DFT results

[PBEsol] Pd6AuSb2 (space group C2/m), (010) surface, 4.1 Å film: WF = 4.87 eV
[MACE-MPA-0 (machine-learned potential)] Cu2NiCo2 (space group I4mm, tetragonal), (110) face, 6.9 Å thin film: surface energy σ = 1.90 J/m^2
[WC] Ge3SiC4 (space group Cm, monoclinic), Sn at the C position (site 3 of 3), 1-in-16 replacement: theoretical gap between the highest occupied and lowest unoccupied levels = 0.000 eV
[r²SCAN] In4Ga2AlAs7 (space group Cm), neutral Ga interstitial, 42-atom cell: maximum atomic displacement in the host lattice = 0.280 angstrom
[r²SCAN] PtSi, thin (101)-oriented layer, approximately 8 Å thick: near-Fermi-level density of states (DOS, window half-width ≈ 0.2 eV) = 0.440 states/eV per atom
[OFR2] Ca3Ag2F8 (space group P2/m), (100) surface, 20.0 Å film (remark: doubtful: the result may owe much to the strain of another method's geometry): IP = 5.55 eV
[HSE06] FrMnSb (space group P4/nmm), Si substituting for Sb, 1 in 8: ΔE_sub = 2.19 eV
[HSE06] Sn6Mg5Ca, thin (010)-oriented layer, thickness ≈ 14 Å, indexed as {110} in the underlying tetragonal cell: theoretical band gap = 0.00 eV
[r²SCAN] Sr2Cu2CoO2Se2 (space group I4/mmm), (100) surface, 5.8 Å film (remark: doubtful: it includes the strain energy of another functional's geometry): surface energy σ = 0.84 J/m^2
[PET-OMat-S (machine-learned potential)] Ru4VHf5 (space group P4/mmm, tetragonal) (remark: not the ground state): heat of formation = -0.60 eV atom⁻¹
[PBEsol] CoPt2Ni, (100) film, about 9 Å thick ({110} on the underlying tetragonal axes): near-Fermi-level density of states (DOS, window half-width ≈ 0.2 eV) = 1.337 states/eV per atom, DOS spin polarization near EF = -60.78 %, largest on-site spin moment = 2.038 μ_B
[SOGGA] Ga3AlP2Sb2 (space group R3m), Ge substituting for Ga (site 1 of 3), 1 in 12: near-Fermi-level density of states (DOS, window half-width ≈ 0.4 eV) = 0.115 states/eV per atom
[EAM (force field)] AlPd6Ti5 (space group Immm, orthorhombic) (remark: doubtful: it relaxed to a cell whose proportions differ from the given one's by over 8%): bulk elastic modulus = 114 GPa
[PET-OMAD-S (machine-learned potential)] In2Ga3AsSb4 (space group Imm2) (remark: without LO-TO splitting): top zone-centre optical mode = 221 cm^-1
[TM] Hf5In3 (space group P63/mcm), neutral Hf interstitial, 32-atom cell: near-Fermi-level density of states (DOS, window half-width ≈ 0.4 eV) = 0.898 states/eV per atom
[r²SCAN] Cu13Pd3 (space group Amm2, orthorhombic), neutral antisite Pd on the Cu sublattice (site 5 of 7), 32-atom host supercell: average outward displacement of the defect's nearest neighbors = 0.034 angstrom, maximum atomic displacement in the host lattice = 0.085 angstrom